Simulation summary

At the GGA-PBEsol level, BaCo2Ge in P63/mmc (at 1.5 GPa) shows a unit-cell edge length a of 4.091 Å, a unit-cell parameter c of 10.87 Å, a density ρ of 6.909 g/cc, a ⟨d_NN⟩ of 2.510 Å, a minimum first-shell coordination distance d_min of Co of 2.371 Å and a distance from Co to its farthest first-shell neighbor of 2.399 Å.